DFT results

r2SCAN + spin-orbit coupling run on triclinic C11H9CuIN3O in P-1, No. 2 (remark: The undoped crystal's own electrons and holes change the coefficient by 10 μV/K or more up to 10¹⁹ per cm³ at 900 K, and the second set's often at heavier doping and lower temperature too. Those values, of which some even have their sign reversed, hang on the gap, and on giving electrons and holes the same relaxation time. r2SCAN usually makes a gap too narrow. HSE06 gives these bands a gap of 2.62 eV; The holes are so heavy that they may hop rather than move in bands, which the calculation assumes) finished: intrinsic Seebeck coefficient at 600 K = -1152 uV/K
HSE06 + spin-orbit coupling run on orthorhombic BiGaS3 in Ama2, No. 40 finished: Sa (undoped, 900 K) = -52 uV/K, intrinsic b-axis thermopower at 900 K = -837 uV/K, undoped thermopower at 900 K with ∇T along c = -361 uV/K
HSE06 + spin-orbit coupling run on monoclinic Ba2GaSnAs in P2_1/m, No. 11 finished: intrinsic thermopower along the third most conductive direction at room temperature = -27 uV/K
r2SCAN + spin-orbit coupling run on orthorhombic lanthanum triiodide (LaI3) in Cmcm, No. 63 finished: Sa (undoped, 900 K) = 481 uV/K, intrinsic b-axis thermopower at 900 K = 423 uV/K, undoped thermopower at 900 K with ∇T along c = 983 uV/K
HSE06 + spin-orbit coupling run on tetragonal Cu2InGaSe4 in I-42m, No. 121 finished: Sa (undoped, 600 K) = -473 uV/K, Sa (undoped, 900 K) = -304 uV/K, undoped thermopower at 600 K with ∇T along c = -486 uV/K, undoped thermopower at 900 K with ∇T along c = -313 uV/K
HSE06 + spin-orbit coupling run on Pb3SnTe4 in Pm-3m finished: intrinsic Seebeck coefficient at room temperature = 6 uV/K, intrinsic Seebeck coefficient at 600 K = -35 uV/K, intrinsic Seebeck coefficient at 900 K = -39 uV/K
HSE06 + spin-orbit coupling run on orthorhombic RuSbAs in Pmn2_1, No. 31 finished: intrinsic Seebeck coefficient at room temperature = 258 uV/K, intrinsic Seebeck coefficient at 600 K = 147 uV/K, intrinsic Seebeck coefficient at 900 K = 93 uV/K
HSE06 + spin-orbit coupling run on hexagonal ordered W0.875Mo0.125Se2 in P-6m2, No. 187 finished: Sa (undoped, 600 K) = 148 uV/K, Sa (undoped, 900 K) = 63 uV/K, undoped thermopower at 600 K with ∇T along c = -567 uV/K